DFT results

When La4Bi2N2S in C2/m is calculated with r2SCAN+rVV10, the elastic stiffness constant C44 is 37.6 GPa, the elastic stiffness constant C55 is 13.3 GPa, the elastic stiffness constant C66 is 38.5 GPa, the elastic stiffness constant C15 is 10.1 GPa, the elastic stiffness constant C25 is 3.5 GPa and the elastic stiffness constant C35 is 2.7 GPa.